| Formula | Case | Functional | Remark | ΔE vs. the polar structure [meV per 4-atom cell] |
|---|---|---|---|---|
| two-dimensional GeSe monolayer with the SnS-type lattice | at +4% strain along the zigzag axis with the other axis held, in a form with no polar shift, on the polar form's lattice | DFT (LDA) | not checked against measurements | 32.89 |